Computed values

monoclinic ordered AlP$_{0.25}$As$_{0.75}$ [Cm, no. 8], neutral vacancy on the arsenic sublattice (site 4 of 4), supercell size: 32 atoms | GGA-PBE | mean radial shift ⟨Δr⟩ of the defect's first neighbours (negative if inward): -0.200 angstrom | maximum host-atom displacement: 0.660 angstrom